AlI7Te (P-1)
functional: r2SCAN+D4
formation energy: -0.4 eV/atom

K2NiS2 (Immm)
functional: r2SCAN+rVV10
formation energy: -1.0 eV/atom

SrCoO3 (P63/mmc)
functional: DFT (r2SCAN)
formation energy: -2.0 eV/atom

NaYMo2O8 (P422)
functional: DFT (r2SCAN)
formation energy: -2.6 eV/atom